r²SCAN gives AcRhPO (P4/nmm, #129) a volume of 19 Å³/atom.
r²SCAN gives Cu₅Se₂S₂ (Cm, #8) a volume of 17 Å³/atom.
r²SCAN gives Sr₃MnN₄ (P1, #1) a volume of 16 Å³/atom.
r²SCAN gives RbAcCr₂O₈ (P3̄m1, #164) a volume of 20 Å³/atom.
r²SCAN predicts that WCrP₂ (Imm2, #44) has a volume of 14 Å³/atom.
r2SCAN+rVV10 gives KCeCuTe₄ (P4/nmm, #129) a volume of 30 Å³/atom.
r²SCAN predicts that K₃Pr₂SmO₆ (C2/m, #12) has a volume of 18 Å³/atom.
r2SCAN+rVV10 predicts that MnPa₂S₆ (Pnnm, #58) has a volume of 25 Å³/atom.